LaLuS2 [P4/mmm] by r²SCAN => ρ 6.935 g/cc, average distance from each atom to its closest neighbor 2.823 angstrom, lattice parameter along the a axis 4.004 angstrom, unit-cell edge length c 5.646 angstrom, average Lu-site bond length (6 nearest neighbors) 2.828 angstrom
ZrTiTa4Mo6 [C2/m] by r²SCAN => ρ 11.88 g/cc, average distance from each atom to its closest neighbor 2.774 angstrom, lattice parameter along the a axis 9.103 angstrom, length of lattice vector b 6.435 angstrom, unit-cell edge length c 7.237 angstrom, angle β between the conventional lattice vectors a and c 108.4 °
KYSTe [R3m] by r²SCAN => ρ 3.922 g/cc, average distance from each atom to its closest neighbor 2.988 angstrom, lattice parameter along the a axis 4.248 angstrom, unit-cell edge length c 23.38 angstrom, average K-site bond length (6 nearest neighbors) 3.357 angstrom
VOsPt2 [P4/mmm] by r²SCAN => ρ 18.32 g/cc, average distance from each atom to its closest neighbor 2.681 angstrom, lattice parameter along the a axis 3.791 angstrom, unit-cell edge length c 3.982 angstrom, average Os-site bond length (12 nearest neighbors) 2.726 angstrom
SnSSe [I2_12_12_1] by r²SCAN => ρ 4.143 g/cc, average distance from each atom to its closest neighbor 2.459 angstrom, lattice parameter along the a axis 5.922 angstrom, length of lattice vector b 6.103 angstrom, unit-cell edge length c 10.19 angstrom, average Sn-site bond length (4 nearest neighbors) 2.479 angstrom
ZrTi2GeO8 [Pmmm] by r²SCAN => ρ 4.957 g/cc, average distance from each atom to its closest neighbor 1.949 angstrom, lattice parameter along the a axis 3.014 angstrom, length of lattice vector b 6.563 angstrom, unit-cell edge length c 6.564 angstrom, average nearest-neighbor distance around Zr (CN = 6) 2.045 angstrom
NaScH4 [Cmcm] by r²SCAN => ρ 1.694 g/cc, average distance from each atom to its closest neighbor 2.007 angstrom, lattice parameter along the a axis 7.056 angstrom, length of lattice vector b 6.191 angstrom, unit-cell edge length c 6.462 angstrom, average Sc-site bond length (4 nearest neighbors) 1.977 angstrom
Li2IrGa [F-43m] by r²SCAN => ρ 8.739 g/cc, average distance from each atom to its closest neighbor 2.572 angstrom, lattice parameter along the a axis 5.941 angstrom, average Ir-site bond length (8 nearest neighbors) 2.572 angstrom
In4BAs4Sb [R3m] by r²SCAN => ρ 5.499 g/cc, average distance from each atom to its closest neighbor 2.502 angstrom, lattice parameter along the a axis 4.226 angstrom, unit-cell edge length c 52.23 angstrom, average B-site bond length (4 nearest neighbors) 2.396 angstrom
YScIn [P4/nmm] by r²SCAN => ρ 5.090 g/cc, average distance from each atom to its closest neighbor 3.121 angstrom, lattice parameter along the a axis 4.443 angstrom, unit-cell edge length c 8.218 angstrom, average Y-site bond length (9 nearest neighbors) 3.409 angstrom
Sc2GaAlN4 [P4mm] by HSE => ρ 4.955 g/cc, average distance from each atom to its closest neighbor 2.033 angstrom, lattice parameter along the a axis 3.097 angstrom, unit-cell edge length c 8.476 angstrom, average Ga-site bond length (6 nearest neighbors) 2.143 angstrom
CuAgGa2Se2Te2 [P1] by r²SCAN => ρ 5.773 g/cc, average distance from each atom to its closest neighbor 2.501 angstrom, lattice parameter along the a axis 5.974 angstrom, length of lattice vector b 5.983 angstrom, unit-cell edge length c 7.134 angstrom, average Ga-site bond length (4 nearest neighbors) 2.542 angstrom
Ca3TaN3 [Cmcm] by r²SCAN => ρ 4.772 g/cc, average distance from each atom to its closest neighbor 2.158 angstrom, lattice parameter along the a axis 8.744 angstrom, length of lattice vector b 10.64 angstrom, unit-cell edge length c 5.137 angstrom, average Ta-site bond length (3 nearest neighbors) 1.941 angstrom
TlCu2NbS4 [Ama2] by HSE => ρ 4.550 g/cc, average distance from each atom to its closest neighbor 2.404 angstrom, lattice parameter along the a axis 7.571 angstrom, length of lattice vector b 19.04 angstrom, unit-cell edge length c 5.596 angstrom, average nearest-neighbor distance around Tl (CN = 19) 4.032 angstrom
Cs2LiAlCl6 [Fm-3m] by HSE => ρ 3.259 g/cc, average distance from each atom to its closest neighbor 2.636 angstrom, lattice parameter along the a axis 10.15 angstrom, average Al-site bond length (6 nearest neighbors) 2.351 angstrom
Ca2WSeO8 [I-4] by r²SCAN => ρ 5.096 g/cc, average distance from each atom to its closest neighbor 1.843 angstrom, lattice parameter along the a axis 5.171 angstrom, unit-cell edge length c 11.48 angstrom, average nearest-neighbor distance around W (CN = 4) 1.797 angstrom, average nearest-neighbor distance around Se (CN = 4) 1.660 angstrom
AlCoIrNi [Pmmm] by GGA-PBEsol => ρ 11.66 g/cc, average distance from each atom to its closest neighbor 2.559 angstrom, lattice parameter along the a axis 3.583 angstrom, length of lattice vector b 3.654 angstrom, unit-cell edge length c 3.663 angstrom, average Ir-site bond length (12 nearest neighbors) 2.569 angstrom
ZnCu [P-6m2] by r²SCAN => ρ 8.574 g/cc, average distance from each atom to its closest neighbor 2.581 angstrom, lattice parameter along the a axis 2.627 angstrom, unit-cell edge length c 4.177 angstrom, average Zn-site bond length (12 nearest neighbors) 2.604 angstrom [observed: ZnCu (zhanghengite, Pm-3m): density = 8.32 g/cm³ (calculated from X-ray cell)]
A15 V3Pt [Pm-3n], +0.8% biaxial strain in the (001) plane by r²SCAN => ρ 10.44 g/cc, average distance from each atom to its closest neighbor 2.462 angstrom, shortest V nearest-neighbour distance 2.380 angstrom, longest V–X distance (X = first-shell neighbor) 2.948 angstrom, strain perpendicular to the (001) plane -0.499 %
CrTiCoSi [F-43m] by GGA-PBEsol => ρ 6.614 g/cc, average distance from each atom to its closest neighbor 2.479 angstrom, lattice parameter along the a axis 5.725 angstrom, average Ti-site bond length (8 nearest neighbors) 2.479 angstrom
Mn2CoGa [F-43m], (001)-plane biaxial strain: +1.2% by r²SCAN => ρ 7.709 g/cc, average distance from each atom to its closest neighbor 2.556 angstrom, shortest Ga nearest-neighbour distance 2.556 angstrom, longest Ga–X distance (X = first-shell neighbor) 2.556 angstrom, strain perpendicular to the (001) plane -1.961 %
β-CsSiH3 by r²SCAN => ρ 2.562 g/cc, average distance from each atom to its closest neighbor 1.849 angstrom, lattice parameter along the a axis 5.146 angstrom, length of lattice vector b 5.833 angstrom, unit-cell edge length c 7.457 angstrom, angle β between the conventional lattice vectors a and c 108.3 °
NaCuMgSnSe4 [I-4] by r²SCAN => ρ 4.249 g/cc, average distance from each atom to its closest neighbor 2.525 angstrom, lattice parameter along the a axis 5.923 angstrom, unit-cell edge length c 12.15 angstrom, average Mg-site bond length (4 nearest neighbors) 2.579 angstrom
InAl5As3P3 [P3m1] by r²SCAN => ρ 3.487 g/cc, average distance from each atom to its closest neighbor 2.414 angstrom, lattice parameter along the a axis 3.990 angstrom, unit-cell edge length c 19.60 angstrom, average P-site bond length (4 nearest neighbors) 2.408 angstrom
CsZnInBr5Cl [P1] by HSE => ρ 3.739 g/cc, average distance from each atom to its closest neighbor 2.684 angstrom, lattice parameter along the a axis 6.788 angstrom, length of lattice vector b 6.820 angstrom, unit-cell edge length c 8.202 angstrom, average nearest-neighbor distance around Cl (CN = 2) 2.518 angstrom
PdAgC2 [P6_3/mmc] by r²SCAN => ρ 7.797 g/cc, average distance from each atom to its closest neighbor 2.102 angstrom, lattice parameter along the a axis 2.944 angstrom, unit-cell edge length c 13.52 angstrom, average C-site bond length (4 nearest neighbors) 2.123 angstrom
LaAlF6 [Fm-3m] by r²SCAN => ρ 3.275 g/cc, average distance from each atom to its closest neighbor 1.873 angstrom, lattice parameter along the a axis 8.280 angstrom, average La-site bond length (6 nearest neighbors) 2.332 angstrom
PtPdZn [I4mm] by r²SCAN => ρ 14.15 g/cc, average distance from each atom to its closest neighbor 2.610 angstrom, lattice parameter along the a axis 2.845 angstrom, unit-cell edge length c 10.64 angstrom, average Pd-site bond length (12 nearest neighbors) 2.761 angstrom
Sc3RhZn2 [P4/mmm] by GGA-PBEsol => ρ 5.868 g/cc, average distance from each atom to its closest neighbor 2.809 angstrom, lattice parameter along the a axis 3.261 angstrom, unit-cell edge length c 9.806 angstrom, average Sc-site bond length (first coordination sphere) 2.967 angstrom
WRuIrCu [Pmmm] by r²SCAN => ρ 16.25 g/cc, average distance from each atom to its closest neighbor 2.635 angstrom, lattice parameter along the a axis 3.550 angstrom, length of lattice vector b 3.894 angstrom, unit-cell edge length c 3.996 angstrom, average Cu-site bond length (12 nearest neighbors) 2.699 angstrom
Sc4Cu3Ru [Im-3m] by GGA-PBEsol => ρ 5.984 g/cc, average distance from each atom to its closest neighbor 2.770 angstrom, lattice parameter along the a axis 6.396 angstrom, average nearest-neighbor distance around Ru (CN = 8) 2.770 angstrom, average nearest-neighbor distance around Cu (CN = 8) 2.770 angstrom
InSb (indium antimonide) [P2_1/m] by GGA-PBEsol => ρ 7.272 g/cc, average distance from each atom to its closest neighbor 3.062 angstrom, lattice parameter along the a axis 3.062 angstrom, length of lattice vector b 5.292 angstrom, unit-cell edge length c 6.669 angstrom, angle β between the conventional lattice vectors a and c 90.68 ° [observed: InSb (cubic, F-43m): density = 5.775 g/cm³ (300 K)]